Computed values

## N7Ti4Zr3 (Immm), tin incorporated on the titanium sublattice (site 2 of 2), dopant: Sn, 12.5%
GGA-PBE results
cell length a: 3.148 Å
b-axis length: 4.462 Å
unit cell dimension c: 22.00 Å
⟨d⟩ from the doped site to its 6 NNs: 2.229 Å
relative variation of the volume per atom: 2.567 %

## PtSn2Zn (P-3m1), iron incorporated on the platinum sublattice, 1-in-9 replacement
GGA-PBE results
remark: doubtful
net magnetic moment of the simulation cell (spin only): 2.126 μ_B
largest atomic spin magnetic moment: 2.020 μ_B